First-principles data

With DFT-r2SCAN, we obtain for B1 Pt2 Tm1 (P6$_2$22) an unscreened free-electron (Drude) plasma energy of 1.66 eV, a lowest unscreened intraband plasma energy over electric-field directions of 1.33 eV, a lowest plasmon energy of 12.41 eV, a percentage of solar radiation absorbed by an opaque slab of 47 %, a daylight transmittance of a 10 nm film of 24 % and a width of the photon-energy range with hyperbolic dispersion of 0.00 eV.

Calculations on Ce1 Ge2 Ir2 (P4/nmm) with DFT-r2SCAN yield an unscreened free-electron (Drude) plasma energy of 3.40 eV, a lowest unscreened intraband plasma energy over electric-field directions of 1.83 eV, a lowest plasmon energy of 17.40 eV, a percentage of solar radiation absorbed by an opaque slab of 45 %, a daylight transmittance of a 10 nm film of 23 % and a width of the photon-energy range with hyperbolic dispersion of 0.00 eV.

Calculations on Y2Mg3Cu (R-3m) with DFT-r2SCAN yield an unscreened free-electron (Drude) plasma energy of 3.52 eV, a lowest plasmon energy of 11.60 eV, a plasmonic quality factor −ε$_1$/ε$_2$ at 633 nm of 0.93, a percentage of solar radiation absorbed by an opaque slab of 33 %, a daylight transmittance of a 10 nm film of 43 % and a width of the photon-energy range with hyperbolic dispersion of 0.00 eV.

With DFT-r2SCAN, we obtain for Nb1 Pd2 Rh1 (I4/mmm) an unscreened free-electron (Drude) plasma energy of 3.54 eV, a lowest unscreened intraband plasma energy over electric-field directions of 3.47 eV, a lowest plasmon energy of 9.38 eV, a percentage of solar radiation absorbed by an opaque slab of 38 %, a daylight transmittance of a 10 nm film of 9 % and a width of the photon-energy range with hyperbolic dispersion of 0.00 eV.

With DFT-r2SCAN, we obtain for Al1 Cu6 Sr1 (Immm) an unscreened free-electron (Drude) plasma energy of 5.87 eV, a lowest unscreened intraband plasma energy over electric-field directions of 4.33 eV, a lowest plasmon energy of 11.29 eV, a plasmonic quality factor −ε$_1$/ε$_2$ at 633 nm of 1.4, a percentage of solar radiation absorbed by an opaque slab of 26 % and a daylight transmittance of a 10 nm film of 39 %.

Calculations on Au1 Ga3 Ge2 In3 (P-62m) with DFT-r2SCAN yield an unscreened free-electron (Drude) plasma energy of 6.21 eV, a lowest unscreened intraband plasma energy over electric-field directions of 5.97 eV, a lowest plasmon energy of 13.44 eV, a plasmonic quality factor −ε$_1$/ε$_2$ at 633 nm of 0.99, a percentage of solar radiation absorbed by an opaque slab of 19 % and a daylight transmittance of a 10 nm film of 10 %.

With DFT-r2SCAN, we obtain for TaNi3 (Pmmn) an unscreened free-electron (Drude) plasma energy of 3.59 eV, a lowest unscreened intraband plasma energy over electric-field directions of 2.80 eV, a lowest plasmon energy of 16.27 eV, a percentage of solar radiation absorbed by an opaque slab of 43 %, a daylight transmittance of a 10 nm film of 15 % and a width of the photon-energy range with hyperbolic dispersion of 0.00 eV.

Calculations on B6 Ta2 Ti1 V2 (Cmmm) with DFT-r2SCAN yield an unscreened free-electron (Drude) plasma energy of 3.85 eV, a lowest unscreened intraband plasma energy over electric-field directions of 3.60 eV, a lowest plasmon energy of 23.27 eV, a percentage of solar radiation absorbed by an opaque slab of 43 %, a daylight transmittance of a 10 nm film of 25 % and a width of the photon-energy range with hyperbolic dispersion of 0.00 eV.

Calculations on Cu1 Pt6 Zn10 (P-31m) with DFT-r2SCAN yield an unscreened free-electron (Drude) plasma energy of 5.60 eV, a lowest unscreened intraband plasma energy over electric-field directions of 5.43 eV, a lowest plasmon energy of 13.45 eV, a plasmonic quality factor −ε$_1$/ε$_2$ at 633 nm of 1.4, a percentage of solar radiation absorbed by an opaque slab of 25 % and a daylight transmittance of a 10 nm film of 36 %.

With DFT-r2SCAN, we obtain for Cu4 Pd1 Si3 Sr2 (P-4m2) an unscreened free-electron (Drude) plasma energy of 4.74 eV, a lowest unscreened intraband plasma energy over electric-field directions of 2.88 eV, a lowest plasmon energy of 13.76 eV, a plasmonic quality factor −ε$_1$/ε$_2$ at 633 nm of 0.49, a percentage of solar radiation absorbed by an opaque slab of 38 % and a daylight transmittance of a 10 nm film of 39 %.

Calculations on Ge1 S5 Y6 (C2/m) with DFT-r2SCAN yield an unscreened free-electron (Drude) plasma energy of 5.11 eV, a lowest unscreened intraband plasma energy over electric-field directions of 5.01 eV, a lowest plasmon energy of 1.95 eV, a width of the transparent window on the high-energy side of the plasmon of 0.00 eV, a percentage of solar radiation absorbed by an opaque slab of 42 % and a daylight transmittance of a 10 nm film of 69 %.

With DFT-r2SCAN, we obtain for Ta$_2$GaC MAX phase an unscreened free-electron (Drude) plasma energy of 5.02 eV, a lowest unscreened intraband plasma energy over electric-field directions of 2.97 eV, a lowest plasmon energy of 21.20 eV, a percentage of solar radiation absorbed by an opaque slab of 46 %, a daylight transmittance of a 10 nm film of 28 % and a width of the photon-energy range with hyperbolic dispersion of 0.00 eV.

With DFT-r2SCAN, we obtain for ZrNiPdSn (F-43m) an unscreened free-electron (Drude) plasma energy of 3.99 eV, a lowest plasmon energy of 14.55 eV, a percentage of solar radiation absorbed by an opaque slab of 51 %, a daylight transmittance of a 10 nm film of 27 % and a mean interband ε″ (800–2500 nm) of 21.

Calculations on La4 Sr1 Te8 Y3 (R-3m) with r2SCAN+rVV10 yield an unscreened free-electron (Drude) plasma energy of 4.13 eV, a lowest unscreened intraband plasma energy over electric-field directions of 4.07 eV, a lowest plasmon energy of 14.93 eV, a plasmonic quality factor −ε$_1$/ε$_2$ at 633 nm of 0.17, a percentage of solar radiation absorbed by an opaque slab of 52 % and a daylight transmittance of a 10 nm film of 79 %.

With DFT-r2SCAN, we obtain for ErCu2Si2 (I4/mmm) an unscreened free-electron (Drude) plasma energy of 5.01 eV, a lowest unscreened intraband plasma energy over electric-field directions of 4.88 eV, a lowest plasmon energy of 17.06 eV, a percentage of solar radiation absorbed by an opaque slab of 46 %, a daylight transmittance of a 10 nm film of 29 % and a width of the photon-energy range with hyperbolic dispersion of 0.00 eV.

With DFT-r2SCAN, we obtain for Al1 Mn1 Pd2 (P4/mmm) an unscreened free-electron (Drude) plasma energy of 4.00 eV, a lowest unscreened intraband plasma energy over electric-field directions of 2.95 eV, a lowest plasmon energy of 14.69 eV, a plasmonic quality factor −ε$_1$/ε$_2$ at 633 nm of 0.15, a percentage of solar radiation absorbed by an opaque slab of 40 % and a daylight transmittance of a 10 nm film of 23 %.

With DFT-r2SCAN, we obtain for Rh12 Sc3 Ta1 (P4/mmm) an unscreened free-electron (Drude) plasma energy of 5.14 eV, a lowest unscreened intraband plasma energy over electric-field directions of 4.88 eV, a lowest plasmon energy of 9.76 eV, a plasmonic quality factor −ε$_1$/ε$_2$ at 633 nm of 0.60, a percentage of solar radiation absorbed by an opaque slab of 32 % and a daylight transmittance of a 10 nm film of 20 %.

With DFT-r2SCAN, we obtain for Al2 In1 Ir3 (P4/mmm) an unscreened free-electron (Drude) plasma energy of 5.54 eV, a lowest unscreened intraband plasma energy over electric-field directions of 5.45 eV, a lowest plasmon energy of 19.86 eV, a percentage of solar radiation absorbed by an opaque slab of 45 %, a daylight transmittance of a 10 nm film of 33 % and a width of the photon-energy range with hyperbolic dispersion of 0.00 eV.

Calculations on ordered SrIn$_{0.5}$Ga$_{3.5}$ (P-4m2) with DFT-r2SCAN yield an unscreened free-electron (Drude) plasma energy of 4.30 eV, a lowest unscreened intraband plasma energy over electric-field directions of 2.47 eV, a lowest plasmon energy of 12.61 eV, a percentage of solar radiation absorbed by an opaque slab of 38 %, a daylight transmittance of a 10 nm film of 16 % and a width of the photon-energy range with hyperbolic dispersion of 0.21 eV.

Calculations on V2FePt (P4/mmm) with DFT-r2SCAN yield an unscreened free-electron (Drude) plasma energy of 5.21 eV, a lowest unscreened intraband plasma energy over electric-field directions of 4.57 eV, a lowest plasmon energy of 12.31 eV, a plasmonic quality factor −ε$_1$/ε$_2$ at 633 nm of 0.01, a percentage of solar radiation absorbed by an opaque slab of 36 % and a daylight transmittance of a 10 nm film of 19 %.

Calculations on CoPdAs (P4/nmm) with DFT-r2SCAN yield an unscreened free-electron (Drude) plasma energy of 2.74 eV, a lowest unscreened intraband plasma energy over electric-field directions of 2.33 eV, a lowest plasmon energy of 17.75 eV, a percentage of solar radiation absorbed by an opaque slab of 47 %, a daylight transmittance of a 10 nm film of 27 % and a width of the photon-energy range with hyperbolic dispersion of 0.00 eV.

With DFT-r2SCAN, we obtain for Ga3 Ni2 Pt3 (P6$_3$/mcm) an unscreened free-electron (Drude) plasma energy of 3.93 eV, a lowest unscreened intraband plasma energy over electric-field directions of 3.63 eV, a lowest plasmon energy of 17.94 eV, a plasmonic quality factor −ε$_1$/ε$_2$ at 633 nm of 0.14, a percentage of solar radiation absorbed by an opaque slab of 44 % and a daylight transmittance of a 10 nm film of 28 %.

With DFT-r2SCAN, we obtain for Mn5 Mo1 (F-43m) an unscreened free-electron (Drude) plasma energy of 2.59 eV, a lowest plasmon energy of 10.38 eV, a plasmonic quality factor −ε$_1$/ε$_2$ at 633 nm of 0.06, a percentage of solar radiation absorbed by an opaque slab of 36 %, a daylight transmittance of a 10 nm film of 13 % and a mean interband ε″ (800–2500 nm) of 53.

Calculations on La2 Pd5 Zn4 (Fmmm) with DFT-r2SCAN yield an unscreened free-electron (Drude) plasma energy of 3.26 eV, a lowest unscreened intraband plasma energy over electric-field directions of 2.59 eV, a lowest plasmon energy of 9.29 eV, a plasmonic quality factor −ε$_1$/ε$_2$ at 633 nm of 0.22, a percentage of solar radiation absorbed by an opaque slab of 39 % and a daylight transmittance of a 10 nm film of 29 %.

Calculations on Ga1 Pt6 Sn1 (P4/mmm) with DFT-r2SCAN yield an unscreened free-electron (Drude) plasma energy of 2.74 eV, a lowest unscreened intraband plasma energy over electric-field directions of 2.67 eV, a percentage of solar radiation absorbed by an opaque slab of 41 %, a daylight transmittance of a 10 nm film of 10 % and a mean interband ε″ (800–2500 nm) of 23.

With DFT-r2SCAN, we obtain for ordered Ta$_{0.5}$Nb$_{0.5}$Fe$_2$ (F-43m) an unscreened free-electron (Drude) plasma energy of 4.11 eV, a lowest plasmon energy of 20.29 eV, a percentage of solar radiation absorbed by an opaque slab of 39 %, a daylight transmittance of a 10 nm film of 15 % and a mean interband ε″ (800–2500 nm) of 42.

With DFT-r2SCAN, we obtain for MgPt4Al3 (Pmma) an unscreened free-electron (Drude) plasma energy of 6.05 eV, a lowest unscreened intraband plasma energy over electric-field directions of 4.85 eV, a lowest plasmon energy of 19.36 eV, a plasmonic quality factor −ε$_1$/ε$_2$ at 633 nm of 0.74, a percentage of solar radiation absorbed by an opaque slab of 33 % and a daylight transmittance of a 10 nm film of 34 %.

With DFT-r2SCAN, we obtain for Nb3 Ni6 Ta4 (R-3m) an unscreened free-electron (Drude) plasma energy of 2.67 eV, a lowest unscreened intraband plasma energy over electric-field directions of 2.61 eV, a lowest plasmon energy of 19.48 eV, a plasmonic quality factor −ε$_1$/ε$_2$ at 633 nm of 0.18, a percentage of solar radiation absorbed by an opaque slab of 35 % and a daylight transmittance of a 10 nm film of 19 %.

With DFT-r2SCAN, we obtain for Ag4 La1 Y5 (P4/mmm) an unscreened free-electron (Drude) plasma energy of 3.75 eV, a lowest unscreened intraband plasma energy over electric-field directions of 2.69 eV, a lowest plasmon energy of 11.29 eV, a plasmonic quality factor −ε$_1$/ε$_2$ at 633 nm of 0.58, a percentage of solar radiation absorbed by an opaque slab of 37 % and a daylight transmittance of a 10 nm film of 40 %.

Calculations on Al1 Ti2 V1 (Cmcm) with DFT-r2SCAN yield an unscreened free-electron (Drude) plasma energy of 2.11 eV, a lowest unscreened intraband plasma energy over electric-field directions of 1.99 eV, a lowest plasmon energy of 16.85 eV, a percentage of solar radiation absorbed by an opaque slab of 45 %, a daylight transmittance of a 10 nm film of 18 % and a width of the photon-energy range with hyperbolic dispersion of 0.00 eV.

Calculations on Ca2 Ni2 Rh1 (Immm) with DFT-r2SCAN yield an unscreened free-electron (Drude) plasma energy of 3.51 eV, a lowest unscreened intraband plasma energy over electric-field directions of 1.61 eV, a lowest plasmon energy of 8.72 eV, a percentage of solar radiation absorbed by an opaque slab of 44 %, a daylight transmittance of a 10 nm film of 26 % and a width of the photon-energy range with hyperbolic dispersion of 0.19 eV.

With DFT-r2SCAN, we obtain for Ca1 In2 Ni4 (I4/mcm) an unscreened free-electron (Drude) plasma energy of 3.36 eV, a lowest unscreened intraband plasma energy over electric-field directions of 2.72 eV, a lowest plasmon energy of 11.98 eV, a plasmonic quality factor −ε$_1$/ε$_2$ at 633 nm of 0.24, a percentage of solar radiation absorbed by an opaque slab of 41 % and a daylight transmittance of a 10 nm film of 34 %.